Computed values

According to r2SCAN+rVV10, the reaction Sn(SCH3)* + F* + CH3SH(g) → Sn(SCH3)2* + HF(g) at a top Sn atom (originally bonded to 5 O and 1 F) on fluorinated (110)-oriented rutile SnO2 with a surface fluorine concentration of 9.3 atoms nm⁻² (1.29 nm² cell) (remark: not checked against measurements; a state may be metastable; a structure isn't fully relaxed; its electronic state is in doubt; sensitive to the slab's thickness) has a reaction energy of the ligand's uptake of 2.13 eV.
According to RPBE, Mo migration in bulk Rh (remark: the same calculation in r2SCAN missed its lab check) has a migration barrier of the pair of substitutional Mo and a vacancy on Rh sites of 2.06 eV.
According to PBEsol on r2SCAN geometries, Os_Pt at the unstable stacking fault along the 1/6[11-2] slip path on (111) in platinum in #225 (remark: not checked against measurements) has a segregation energy (on the site nearest the fault plane, negative if bound) of 0.015 eV and a segregation energy (on the lowest site near the fault, negative if bound) of -0.038 eV.
At the hybrid DFT (HSE06) level, a Co substitutional on Ti (CoTi) in rutile (titania) (charge +2, spin 3/2, about Cs symmetry, nucleus: O with 1 Co at 1.81 Å and 2 Ti at 2.22 to 2.24 Å, 2.57 Å from the atom with the most spin) (remark: a lower, rearranged state exists) shows a net p spin on the atom (in its PAW sphere) of 0.677 electrons.
According to harmonic transition-state theory on r2SCAN+rVV10//rev-vdW-DF2, the reaction Si3H8* → SiH3SiHSiH3* + H* on Co/Si-terminated CoSi(100) precovered with 1.3 iPr-amd per nm² (1.56 nm² cell, iPr-amd: N,N'-diisopropylacetamidinate) (remark: the same calculation in rev-vdW-DF2 missed its lab check on clean surfaces' barriers; the slab's lower magnetic state isn't used) has a log10 of the backward rate constant in s⁻¹ (300 °C, per site at unit coverages) of 12.7 and a log10 of the reaction probability per collision from the gas (300 °C, if the layer doesn't block it) of 0.0.
According to DFT (r2SCAN), an O atom (bonded to 1 In and 3 Zn; 2.68 Å from the defect) at an O vacancy holding one H (charge -1; as H on metal; the missing O was bonded to 2 In and 2 Zn; nearest metals Zn at 1.9 Å, In at 1.9 Å, Zn at 2.4 Å, In at 2.6 Å and Zn at 3.0 Å) in a-InZnO (In:Zn = 1:2) (remark: not checked against measurements; a learned potential made the glass; it may ionize in a larger cell; metals trap two of the electrons, and in HSE06 such forms are almost never as stable as charge +1; without the cell's charged background, about 0.2 eV higher per unit of positive charge; with the core hole its sign may differ) has an initial-state O 1s binding-energy shift (relative to its element's mean in the defect-free film) of -0.06 eV and an initial-state O 1s binding-energy shift (relative to the same atom without the defect) of -0.04 eV.
At the r2SCAN with a full core hole level, an O atom (neighbours Zn at 1.95 Å (which has 4 O), Zn at 2.00 Å (5 O), In at 2.20 Å (6 O), In at 2.35 Å (6 O)) in a-InZnO (In:Zn = 1:1) (defect-free, quenched sample 6, 1 eV broadening, energy scale calibrated to ZnO's measured peak) (remark: not checked against measurements; a learned potential made the glass) shows a peak cross-section of the O K-edge absorption (1st of 3 peaks) of 1.21 Mb, a peak cross-section of the O K-edge absorption (2nd of 3 peaks) of 0.62 Mb and a peak cross-section of the O K-edge absorption (3rd of 3 peaks) of 0.50 Mb.
At the r2SCAN on HSE06 geometries level, C on O's site next to Zr on Hf's site in HfO2 in Pca21 (charge -1, spin 1/2, on the O site with 4 Hf at a mean 2.18 Å, about C1 symmetry, nucleus: O with 4 Hf at 2.12 to 2.27 Å, 2.53 Å from the atom with the most spin) (remark: this charge is never the stable one; the electron may be partly the host's own; in a test radical the isotropic part was over 25% off the all-electron value) shows an isotropic ¹⁷O hyperfine coupling a of -35.9 MHz and an axial ¹⁷O hyperfine coupling b (A∥ = a + 2b) of -10.6 MHz.